Computed values

Within r2SCAN, BiFeSe in Pbca (absolute temperature 300 K) is found to have a phonon frequency below which 50% of the heat is carried of 33 cm⁻¹ and a phonon frequency below which 90% of the heat is carried of 59 cm⁻¹.